Simulation summary

At the r²SCAN+rVV10 level, Rb₃Ac₂BiSe₆ (rubidium actinium bismuth selenide) [C2/m] shows a formation energy from the elements of -1.7 eV/atom.
At the r2SCAN meta-GGA level, RbSb₂(PO₄)(SO₄)₂ [P-1] shows a formation energy from the elements of -1.8 eV/atom.
At the r2SCAN meta-GGA level, ScFe2Pd9 [P4/mmm] shows a formation energy from the elements of -0.4 eV/atom.
According to r2SCAN meta-GGA, the Ta-Nb-Pd compound Ta₂Nb₅Pd [I4/mmm] has a formation energy from the elements of -0.1 eV/atom.
According to r2SCAN meta-GGA, Cs₂TiO₂S [Cmcm] has a formation energy from the elements of -2.3 eV/atom.
At the r2SCAN meta-GGA level, Pd2ScO4 [I41/a] shows a formation energy from the elements of -1.7 eV/atom.
At the r²SCAN+rVV10 level, Rb4AuH2F [P2/m] shows a formation energy from the elements of -0.8 eV/atom.
According to r2SCAN meta-GGA, LiZr(CO3)(PO4) [P21] has a formation energy from the elements of -2.5 eV/atom.
At the r2SCAN meta-GGA level, PtAl₆Si₂ (platinum aluminum silicide) [P-62m] shows a formation energy from the elements of -0.2 eV/atom.
According to r2SCAN meta-GGA, Ca₄CrCo₂C₅ (calcium chromium cobalt carbide) [C2/m] has a formation energy from the elements of -0.1 eV/atom.
According to r²SCAN+rVV10, Fr₂PoS₂ [Cmc2₁] has a formation energy from the elements of -1.0 eV/atom.
According to r2SCAN meta-GGA, YSc4Mg2 [Cmmm] has a formation energy from the elements of 0.1 eV/atom.
According to r2SCAN meta-GGA, the Nb-V-W-Mo compound NbVWMo [F-43m] has a formation energy from the elements of -0.1 eV/atom.
According to r2SCAN meta-GGA, the Sc-Mg-Ni-Cu compound ScMgNiCu [F-43m] has a formation energy from the elements of -0.2 eV/atom.
At the r²SCAN+rVV10 level, Tl₃Pb₂CrSe₆ (thallium lead chromium selenide) [C2/m] shows a formation energy from the elements of -0.5 eV/atom.
At the r2SCAN meta-GGA level, the Ti-Cu-Ga compound Ti₆CuGa [P4/mmm] shows a formation energy from the elements of -0.2 eV/atom.